DFT results

- Si₂GeC(010) slab (Cm, monoclinic), slab thickness = 8.6 Å: DFT (PBEsol) mean distance to the closest neighbouring atom 2.011 Å, vertical distance between the film's topmost and bottommost nuclei 8.442 Å, min. internuclear distance 1.799 Å
- Zn₃Cd₂MgO₆ (Cm, monoclinic): SevenNet-l3i5 (machine-learned potential) ΔE_f -1.46 eV atom⁻¹
- Ti2HfCN2 (Imm2), (010) surface, 6.5 Å film: BLYP (remark: doubtful: it includes the strain energy of another functional's geometry) E_surf 1.06 J/m^2
- ScSbO₄ (I-4, tetragonal), Cd substitutional on Sc (Cd_Sc), substitution level 1/8: PET-OMat-S (machine-learned potential) ΔE_sub 7.38 eV